formula	space group	system	theory	remark	workfunction [eV]
Zr-Au compound Zr8Au	I4/mmm, #139	(100)-oriented surface, t_film = 14.3 Å	PBEsol	-	3.45
MgLaAu2Zn2	P-3m1	(10-10) surface, 7.8 Å film	PBEsol	-	3.90
NbTaCN(11-20) slab	P3m1, #156	t_film = 4.5 Å	PBEsol	-	4.13
W-Zn-Al compound WZnAl2	I-4m2, #119	(100)-oriented surface, t_film = 9.2 Å	PBEsol	-	4.49
Rh-Cu compound RhCu8	I4/mmm, #139	(110)-oriented surface, t_film = 10.7 Å	r²SCAN	-	4.55
titanium germanide Ti2Ge	-	slab model of the (10-10) surface, thickness ~12 Å, W replacing the outermost Ti atoms	PBEsol	-	4.63
Ni-Cu compound NiCu5	Amm2, #38	(010)-oriented surface, t_film = 7.5 Å	r²SCAN	-	4.35
yttrium zirconium arsenide YZrAs	I4/mmm, #139	(100)-oriented surface, t_film = 4.0 Å	HISS	-	3.55
Sc-Ir-Ga compound ScIrGa2	Cmcm, #63	(110)-oriented surface, t_film = 7.7 Å	r²SCAN	-	3.53
Zr-Ti-Al compound Zr2TiAl	Fm-3m, #225	(110)-oriented surface, t_film = 9.5 Å	HSEsol	doubtful	3.97
Mg-Rh compound Mg2Rh	I4/mmm, #139	(110)-oriented surface, t_film = 11.2 Å	PBEsol	-	4.08
MgZr2Au3	-	(101) film, about 12 Å thick ({301} on the underlying tetragonal axes), with Cu for the outermost Au	HSE06	-	3.84
Mg-Y-Cu compound Mg4Y3Cu2	C2/m, #12	(001)-oriented surface, t_film = 7.6 Å	LDA	-	3.34
Sc-Ru-Al compound Sc5RuAl4	P4/mmm, #123	(110)-oriented surface, t_film = 9.3 Å	PBEsol	-	3.79
Rh-Pt compound Rh7Pt2	P-31m, #162	(10-10)-oriented surface, t_film = 8.1 Å	r²SCAN	-	4.80
nickel germanide Ni3Ge2	R-3m, #166	(0001)-oriented surface, t_film = 12.2 Å	HISS	-	4.80